According to r²SCAN, vacancy-assisted Bi migration in TiSi2 in Cmcm, no. 63 (replacing silicon, paired with a silicon vacancy, with a < c < b) has a Bader charge on Bi at the saddle point of -0.33 e, a transition-state bismuth magnetic moment of 0 Bohr magnetons, a relaxation volume ΔV_rel at the transition state of 11.1 Å^3, a shortest Bi–Si separation in the transition-state geometry of 2.68 Å and a shortest Bi–Ti separation in the transition-state geometry of 2.72 Å.

At the r²SCAN level, vacancy-assisted Bi migration in Nb in Im-3m, no. 229 (replacing niobium, with a niobium-site vacancy as its partner) shows a Bader charge on Bi at the saddle point of -0.89 e, a transition-state bismuth magnetic moment of 0 Bohr magnetons, a relaxation volume ΔV_rel at the transition state of -2.0 Å^3 and a shortest Bi–Nb separation in the transition-state geometry of 2.94 Å.